Simulation summary

| Compound | Symmetry | Case | Theory | Remark | Result |
|---|---|---|---|---|---|
| isolated neutral Ga–Pb diatomic system | - | lowest electronic state found, classical scattering by the repulsive part of the potential, by centre-of-mass energy | scalar-relativistic ωB97M-V | not checked against measurements | momentum-transfer cross section (at 100 eV) 4.86 Å²; momentum-transfer cross section (at 300 eV) 3.17 Å²; momentum-transfer cross section (at 1000 eV) 1.80 Å²; momentum-transfer cross section (at 3000 eV) 0.991 Å² |
| rutile GeO₂ | - | Ge-site Ce | r²SCAN | - | Bader charge of the Ce atom (defect charge 0) 2.43 e |
| CoSi | #198 | C in an interstitial position, most stable site, C next to 2 Si and 3 Co | r²SCAN | - | vibrational energy ħω of C in the fixed host (lowest of three modes) 66 meV; vibrational energy ħω of C in the fixed host (middle of three modes) 81 meV; vibrational energy ħω of C in the fixed host (highest of three modes) 122 meV |
| a-InGaZnO (In:Ga:Zn = 1:1:4) | - | O atom (of a hydroxyl; neighbours Zn at 2.02 Å (which has 4 O), Zn at 2.09 Å (4 O), In at 2.27 Å (5 O); H at 0.982 Å; 0.98 Å from the defect) at an O vacancy holding two H (charge +2; as one H on metal and a hydroxyl; the missing O was bonded to 1 In and 3 Zn; nearest metals Zn at 1.9 Å, Zn at 2.0 Å, Zn at 2.4 Å, In at 2.6 Å and Ga at 3.1 Å) | LAK on r²SCAN geometries | such values missed their lab check; a learned potential made the glass | quadrupole coupling C_Q of ¹⁷O -5.73 MHz; field-gradient asymmetry η 0.06 |
| pristine Mo(110) | - | Cl atom (bonded to Si, and to Mo of the surface; one of 4 alike) of intact adsorbed Si2Cl6, coverage 0.89 per nm² | RPBE ΔSCF on r²SCAN+rVV10 geometries | not checked against measurements; at best metastable, as a reacted form is lower | core-level Cl 2p3/2 binding-energy shift (relative to Cl bonded to Si in gaseous Si2Cl6, after adding the adsorbate-free surface's work function) -1.41 eV |
| dissociation of H from adsorbed BHOC(CH₃)(CHC(CH₃)(O)), leaving BOC(CH₃)(CHC(CH₃)(O))* with H* also adsorbed, at Co(0001) | - | - | r²SCAN+rVV10//rev-vdW-DF2 | not checked against measurements | reaction energy (each species adsorbed separately) 0.02 eV |
| Mo_ad on free-standing ML 2H-MoTe₂ | - | - | dielectric-dependent range-separated hybrid r²SCAN | a charge is only barely stable | highest stable charge 1 e; lowest stable charge -1 e |
| a-InGaZnO (In:Ga:Zn = 1:4:1) | - | Ga atom (bonded to 4 O; 3.53 Å from the defect) at an O vacancy holding one H (charge -1; as H on metal; the missing O was bonded to 3 Ga; nearest metals Ga at 1.8 Å, Ga at 2.2 Å, Ga at 2.4 Å, Ga at 2.8 Å and Zn at 3.2 Å) | r²SCAN | not checked against measurements; a learned potential made the glass; it may ionize in a larger cell; metals trap two of the electrons, and in HSE06 such forms are almost never as stable as charge +1; without the cell's charged background, about 0.2 eV higher per unit of positive charge; with the core hole its sign may differ | initial-state Ga 1s binding-energy shift (relative to its element's mean in the defect-free film) 0.05 eV; initial-state Ga 1s binding-energy shift (relative to the same atom without the defect) -0.16 eV |
| reaction Ru(C₂H₅)Cl₃* + H* → RuCl₃* + C₂H₆* on Al-terminated RuAl(100) | - | - | rev-vdW-DF2 | this method missed its lab check; a lower minimum lies just before the saddle | activation barrier from the separately adsorbed reactants 0.58 eV |
| bare Si(100) slab with p(2×2) dimer buckling | - | C atom (bonded to 3 H and N) of intact adsorbed HNEtMe, coverage 0.85 per nm² | r²SCAN ΔSCF on r²SCAN+rVV10 geometries | - | core-level C 1s binding energy (from the vacuum level of the adsorbate-free surface, calibrated to one measured line) 291.42 eV |
| dissociative (e,2e) ionization of gas-phase Si(OH)₃ to OH⁺ and neutral Si(OH)₂ | - | - | PBE0-D3(BJ)//ωB97X-D3(BJ) | not checked against measurements | thermochemical threshold energy at 0 K 16.39 eV |
| pseudomorphic Re film on Pt(100) | - | - | r²SCAN+rVV10 | this method missed its lab check on wetting | energy per atom to add monolayer 1 from the unstrained bulk metal (negative if it wets) 0.97 eV; energy per atom to add monolayer 2 from the unstrained bulk metal -0.27 eV; energy per atom to add monolayer 3 from the unstrained bulk metal 0.02 eV; change in surface energy from the first monolayer, against the bulk metal 2.02 J/m²; binding energy per atom of the first monolayer against free atoms (positive if bound) 6.99 eV; energy per atom to bury the first monolayer under the substrate's top layer -1.57 eV |
| pristine TiN(100) | - | reaction SiMe3Cl → SiMe3* + Cl* (SiMe3Cl = chlorotrimethylsilane), 1.16 nm² cell | r²SCAN+rVV10 | its electronic state is in doubt | Bader charge of the reacting Ti atom at the transition state 1.90 e; Bader charge of the reacting Si atom at the transition state 2.44 e; Bader charge of the reacting Cl atom at the transition state -0.73 e |
| amorphous InGaZnO4 of low density (5.53 g/cm³) | - | O atom (bonded to 1 In and 2 Ga; 2.88 Å from the defect) at interstitial H (charge +1; as a hydroxyl; nearest metals Ga at 2.3 Å, Ga at 2.3 Å, Zn at 2.5 Å, In at 2.9 Å and In at 3.0 Å) | r²SCAN | such values missed their lab check; a learned potential made the glass; includes a lasting rearrangement of the glass | quadrupole coupling C_Q of ¹⁷O 5.10 MHz; field-gradient asymmetry η 0.22 |
| amorphous ternary oxide containing indium and gallium in a mole ratio of 1 to 2 | - | H atom (of a hydroxyl; nearest O at 0.973 and 1.97 Å; its O has Ga at 1.92 Å (which has 5 O), Ga at 2.04 Å (5 O)) at interstitial H (charge +1; as a hydroxyl; nearest metals Ga at 2.4 Å, Ga at 2.4 Å, Ga at 2.7 Å, Ga at 2.8 Å and Ga at 3.0 Å) | HSE06 on r²SCAN geometries | such values missed their lab check, which had only other elements; a learned potential made the glass; includes a lasting rearrangement of the glass | quadrupole coupling C_Q of ²H 0.269 MHz; field-gradient asymmetry η 0.05 |
| bare α-Al2O3(0001) | - | ordered monolayer of the carboxylic acid C7H6O2 (R-COOH → RCOO* + H*, R = phenyl, H* on a surface anion) | BEEF-vdW on rev-vdW-DF2 geometries | not checked against measurements; a small difference, which magnifies errors | reaction energy per added molecule (on going from 2.56 to 3.41 per nm², negative if favourable) -3.4 eV; reaction energy per added molecule (on going from 3.41 to 5.11 per nm², negative if favourable) -1.4 eV |
| gaseous SeHBr | - | name: bromohydridoselenium | ωB97X-D3(BJ) | - | Hirshfeld charge on the Se atom 0.02 e; Hirshfeld charge on the H atom 0.05 e; Hirshfeld charge on the Br atom -0.08 e |
| the gas-phase dissociative electron attachment e⁻ + MoOF → MoF + O⁻ | - | - | r²SCAN-D4//ωB97X-D3(BJ) | not checked against measurements | thermochemical threshold energy at 0 K 5.03 eV |
| wurtzite GaN with Zn on 16.7% of the cation sites and Hf on 16.7% of the cation sites | - | stress-free, one quasi-random Ga32Zn8Hf8N48 cell | r²SCAN+rVV10 | not checked against measurements | electromechanical coupling kt² 7.4 % |
| amorphous ternary oxide containing indium and zinc in a mole ratio of 1 to 2 | - | Zn atom (bonded to 4 O; 2.52 Å from the defect) (the higher in coupling of 2 such) at interstitial H (charge -1; as a hydroxyl; nearest metals Zn at 2.5 Å, Zn at 2.5 Å, In at 2.5 Å, Zn at 2.6 Å and Zn at 2.8 Å) | HSE06 on r²SCAN geometries | such values missed their lab check; a learned potential made the glass; metals trap two of the electrons, and in HSE06 such forms are almost never as stable as charge +1; the sign means little, as η is near 1 | quadrupole coupling C_Q of ⁶⁷Zn 13.6 MHz |
| B solute at the (202̄1)[12̄10] symmetrical tilt grain boundary in hcp Ru | - | substituting for Ru 1.2 Å from the boundary plane, one solute atom per 0.72 nm² | r²SCAN | this method missed its lab check | segregation energy from an interstitial site in bulk Ru (negative if bound) -0.64 eV |
| an O vacancy with added H near the interface of amorphous SiO2 on amorphous InGaZnO4 | - | 0.7 Å into the amorphous InGaZnO4 from interface 2 | HSE06 | one site in one model; a lower structure may be missing; the passivant doesn't stay bonded at the defect; includes a wider rearrangement of the stack; its depth differs with its charge; not checked against measurements | passivation reaction energy (negative if exothermic) exchanging atoms with H2 molecules (Fermi level at mid-gap of amorphous InGaZnO4) -1.78 eV |
| SiH3N(C(CH3)(NCH(CH3)2))(CH(CH3)2) adsorbed on Ni/Si-terminated NiSi(111) | - | - | detailed balance with unit sticking on r²SCAN+rVV10//rev-vdW-DF2 | the same calculation in rev-vdW-DF2 missed its lab check on binding energies | log10 of the desorption rate constant in s⁻¹ (200 °C) 3.9; log10 of the desorption rate constant in s⁻¹ (300 °C) 6.7; log10 of the desorption rate constant in s⁻¹ (400 °C) 8.5 |
| AlH₂I* → AlHI* + H* on Al/Rh-terminated RhAl(110) | - | - | r²SCAN+rVV10//rev-vdW-DF2 | the same calculation in rev-vdW-DF2 missed its lab check | energy of the transition state relative to the gas-phase reactant -3.68 eV |
| aqueous equilibrium [SiO(OH)3]⁻ + C2H5NO2 ⇌ [Si(C2H4NO2)(OH)4]⁻ | - | ligand, in any protonation state: glycinate | PBE0-D3(BJ)/SMD//B3LYP-D4 with no outer waters | not checked against measurements, and ωB97M-V/SMD's mean absolute error on binding constants is 8.1 log units | log10 of the equilibrium constant at 25 °C -0.8 |
| a-InGaZnO (In:Ga:Zn = 4:1:1) | - | In atom (bonded to 6 O at 2.07 to 2.35 Å), defect-free, quenched sample 4 | LAK on r²SCAN geometries | such values missed their lab check, which had only other elements; a learned potential made the glass; the sign means little, as η is near 1 | quadrupole coupling C_Q of ¹¹⁵In 236 MHz |
| bare C54-TiSi2(001) | - | reaction HfCp2Me2 → C12H15Hf* + H* (by C-H scission; HfCp2Me2 = bis(cyclopentadienyl)dimethylhafnium), 1.57 nm² cell | RPBE//r²SCAN+rVV10 | not checked against measurements; its electronic state is in doubt; other bonds change too; the slab has a lower form | reaction energy (from the separated reactants to the adsorbed products) 1.36 eV |
| freestanding (001)-oriented tetragonal Hf₀.₅Zr₀.₅O₂ (P42/nmc) thin film with a thickness of 6 cation layers | - | indexed on a 3.6 × 3.6 × 5.2 Å cell, Hf and Zr in alternate planes, with 1 HCl taken up on each face per 26 Å² cell | LDA on r²SCAN+rVV10 geometries | not checked against measurements; the film left that phase as it relaxed, and what it became depends on the search | excess energy per surface area (mean of both faces, relative to the crystal and free HCl at 0 K) 0.259 J/m²; energy relative to the bulk monoclinic (P21/c) phase and free HCl at 0 K 153.5 meV per cation; energy change from the bare film (per HCl taken up, negative if favorable) -2.312 eV |
| zinc-blende AlP | F-43m | Mg on Al's site, charge -1, no free-carrier scattering, 1e20 defects/cm³ | HSE06 (partly with r²SCAN force constants) + T-matrix and Boltzmann transport | the same calculation in r2SCAN missed its lab check on dopants that give free carriers; the defect's scattering is probably a little low | mean phonon-defect scattering rate from the force-constant change alone (1 THz) 0.049 ns⁻¹; mean phonon-defect scattering rate from the force-constant change alone (1.5 THz) 0.27 ns⁻¹; mean phonon-defect scattering rate from the force-constant change alone (2 THz) 1.1 ns⁻¹; mean phonon-defect scattering rate from the force-constant change alone (3 THz) 26 ns⁻¹; mean phonon-defect scattering rate from the force-constant change alone (4 THz) 81 ns⁻¹; mean phonon-defect scattering rate from the force-constant change alone (6 THz) 44 ns⁻¹ |
| aluminum substituting for gallium together with added fluorine near the amorphous Al₂O₃/amorphous InGaZnO₄ interface | - | 2.2 Å into the amorphous InGaZnO4 from interface 1 | HSE06 | one site in one model; not checked against measurements | binding energy (positive if bound) relative to a free F atom (charge 0 before and after) 1.88 eV |
| reaction Al(Me-amd)(C2H5)2* → Al(Me-amd)(C2H5)* + C2H5* on Al-terminated θ-CuAl2(001) | - | Me-amd: N,N'-dimethylacetamidinate | optB88-vdW//rev-vdW-DF2 | the same calculation in rev-vdW-DF2 missed its lab check; the saddle has no imaginary mode on a rigid slab | activation barrier from the adsorbed reactant 0.61 eV; energy of the transition state relative to the gas-phase reactant -1.34 eV |
| dissociation of gaseous TiF₂(OH)₂⁻ into TiF₂(OH)⁻ and OH | - | - | ωB97M-V//ωB97X-D3(BJ) | not checked against measurements | dissociation energy at 0 K 4.74 eV |